r2SCAN+rVV10 gives rutile-structured TiO2 with 2 aluminum substituted for titanium and 1 missing oxygen atom per 8 formula units (pseudomorphic (110) film on SnO2, lowest-energy arrangement identified, space group P1, parent rutile axes, a ≤ b) (remark: not checked against measurements; the film keeps a shear from its dopants' order) a lattice parameter along the a axis of 4.486 Å, a lattice constant b of 4.583 Å and a cell length c of 3.201 Å.

r2SCAN+rVV10 gives a (001) superlattice of perovskite BaTiO3 and CaTiO3 (1 and 1 cation planes in turn, stress-free, space group Pmm2, pseudocubic axes a ≤ b) (remark: not checked against measurements) a lattice parameter along the a axis of 3.890 Å, a lattice constant b of 4.034 Å, a cell length c of 3.885 Å, a V_cell/Z of 60.96 Å^3 and an average cation–anion–cation bond angle between linked octahedra of 170.7 deg.

r2SCAN+rVV10 gives TiO2 in the rutile structure with La on 1 of the Ti sites and Li on 1 of the interstitial sites in 16 formula units (lowest-energy config. found, stress = 0, SG P1, ideal rutile axes, a ≤ b) (remark: not checked against measurements; the rutile cell is partly reconstructed; the rutile cell can't hold a distortion that may lower it) a lattice parameter along the a axis of 4.634 Å, a lattice constant b of 4.684 Å, a cell length c of 3.004 Å, a V_cell/Z of 32.60 Å^3 and a greatest deviation of any interaxial angle from 90° of 0.9 deg.

PBEsol gives perovskite SrHfO3 with 1 Zn for Sr in 8 formula units (stress-free, space group Pm, pseudocubic axes a ≤ b ≤ c) (remark: not checked against measurements) a lattice parameter along the a axis of 4.051 Å, a lattice constant b of 4.058 Å, a cell length c of 4.061 Å, a V_cell/Z of 66.75 Å^3, an average cation–anion–cation bond angle between linked octahedra of 153.8 deg and a greatest deviation of any interaxial angle from 90° of 1.0 deg.

r2SCAN+rVV10 predicts that rock salt AlN with Ca on 12.5% of the cation sites and compensating vacancies on 4.17% of the N sites (stress-free, one quasi-random Al42Ca6N46 cell) (remark: not checked against measurements) has a cell parameter a of 4.167 Å.

PBEsol gives zinc blende GaN co-doped with 33.3% Ca and 16.7% Nb on the cation sites (σ = 0, single SQS configuration, Ga24Ca16Nb8N48) (remark: not checked against measurements) a cell parameter a of 4.792 Å.

r2SCAN gives magnesium and silicon co-doped Al0.75Sc0.25N, hexagonal BN-like polymorph with planarity enforced, 2.08% and 2.08% of cation sites respectively (σ = 0, single SQS configuration, Al34Sc12SiMgN48) (remark: not checked against measurements) a cell parameter a of 3.401 Å and a c-axis length of 4.249 Å.

r2SCAN+rVV10 gives rock-salt MgO with 2 Ge for Mg and 2 Mg vacancies in 16 formula units (lowest arrangement found, stress-free, space group P4mm, pseudocubic axes a ≤ b ≤ c) (remark: not checked against measurements) a lattice parameter along the a axis of 4.111 Å, a lattice constant b of 4.204 Å, a cell length c of 4.204 Å and a V_cell/Z of 18.17 Å^3.

HSE06 gives cation-codoped polar orthorhombic HfO2 containing Ba (3.12% of cation sites) and Mo (3.12% of cation sites) (σ = 0, single SQS configuration, Hf30BaMoO64) (remark: not checked against measurements) a cell parameter a of 5.290 Å, a b of 5.058 Å and a c-axis length of 5.093 Å.

LDA predicts that layered hexagonal (held flat) GaN with Mg on 16.7% of the cation sites and Ge on 16.7% of the cation sites (stress-free, one quasi-random Ga32Mg8Ge8N48 cell) (remark: not checked against measurements) has a cell parameter a of 3.323 Å and a c-axis length of 4.536 Å.

PBEsol gives SrTiO3 (perovskite, 8 f.u. cell, 1 Nd in place of Sr, 1 Al in place of Ti) (one SQS supercell relaxed to zero stress, P1 symmetry, pseudocubic a ≤ b ≤ c) (remark: not checked against measurements) a lattice parameter along the a axis of 3.859 Å, a lattice constant b of 3.877 Å, a cell length c of 3.878 Å, a V_cell/Z of 58.03 Å^3, an average cation–anion–cation bond angle between linked octahedra of 168.6 deg and a greatest deviation of any interaxial angle from 90° of 0.2 deg.

r2SCAN+rVV10 predicts that polar Pca2₁ Hf0.5Zr0.5O2 with cation-site Al and anion-site F fractions of 6.25% and 3.12% respectively (σ = 0, single SQS configuration, Hf15Zr15Al2O62F2) (remark: not checked against measurements) has a cell parameter a of 5.261 Å, a b of 5.016 Å and a c-axis length of 5.057 Å.

r2SCAN+rVV10 predicts that sodium and yttrium co-doped ZnO, hexagonal BN-like polymorph with planarity enforced, 4.17% and 4.17% of cation sites respectively (σ = 0, single SQS configuration, Zn44Na2Y2O48) (remark: not checked against measurements) has a cell parameter a of 3.448 Å and a c-axis length of 4.471 Å.

LDA predicts that zinc blende ZnO with Ce on 2.08% of the cation sites and compensating vacancies on 2.08% of the cation sites (stress-free, one quasi-random Zn46CeO48 cell) (remark: not checked against measurements) has a cell parameter a of 4.492 Å.

LDA gives rock salt AlN with Nd on 4.17% of the cation sites (stress-free, one quasi-random Al46Nd2N48 cell) (remark: not checked against measurements) a cell parameter a of 4.080 Å.

r2SCAN+rVV10 predicts that layered hexagonal (held flat) AlN with Zn on 16.7% of the cation sites and Ti on 16.7% of the cation sites (clamped to the wurtzite phase's (0001) plane at +3% biaxial strain, one quasi-random Al32Zn8Ti8N48 cell) (remark: not checked against measurements) has a cell parameter a of 3.259 Å and a c-axis length of 4.356 Å.